Simulation summary

## Co2TlSe2 (101) (space group I4/mmm, tetragonal), 7.3 Å thick film
GGA-PBEsol results
work function: 4.20 eV